Calculated properties

With PBEsol+DMFT, we obtain for ScMn3Au12 (P4/mmm) (remark: not the ground state) a largest long-lived d-shell local moment in the paramagnetic state of 3.881 Bohr magnetons and a maximum equal-time d-shell moment of 3.949 Bohr magnetons.
With PBEsol+DMFT, we obtain for RuRhCo2Al4 (I4/mmm) a largest long-lived d-shell local moment in the paramagnetic state of 0.138 Bohr magnetons, a maximum equal-time d-shell moment of 1.344 Bohr magnetons and an effective mass enhancement of 1.292.
Calculations on ScCoGa5 (P4/mmm) with PBEsol+DMFT yield a largest long-lived d-shell local moment in the paramagnetic state of 0.082 Bohr magnetons, a maximum equal-time d-shell moment of 1.346 Bohr magnetons and an effective mass enhancement of 1.102.
Calculations on Ti4Mn3Pd (P4/mmm) (+0.8% uniaxial strain along [110]) with PBEsol+DMFT yield a largest long-lived d-shell local moment in the paramagnetic state of 0.714 Bohr magnetons, a maximum equal-time d-shell moment of 2.105 Bohr magnetons and an effective mass enhancement of 1.468.
Calculations on TaCo (Cmcm) with PBEsol+DMFT yield a largest long-lived d-shell local moment in the paramagnetic state of 0.067 Bohr magnetons, a maximum equal-time d-shell moment of 1.435 Bohr magnetons and an effective mass enhancement of 1.178.
With PBEsol+DMFT, we obtain for Pt3Ni (P4/mmm) a largest long-lived d-shell local moment in the paramagnetic state of 0.336 Bohr magnetons, a maximum equal-time d-shell moment of 1.063 Bohr magnetons and an effective mass enhancement of 1.305.
Calculations on Zr2MoSiC4 (P3m1) with PBEsol+DMFT yield a largest long-lived d-shell local moment in the paramagnetic state of 0.193 Bohr magnetons, a maximum equal-time d-shell moment of 1.748 Bohr magnetons and an effective mass enhancement of 1.078.
Calculations on CoPt3Ti3Al (C222) with PBEsol+DMFT yield a largest long-lived d-shell local moment in the paramagnetic state of 0.197 Bohr magnetons, a maximum equal-time d-shell moment of 1.611 Bohr magnetons and an effective mass enhancement of 1.209.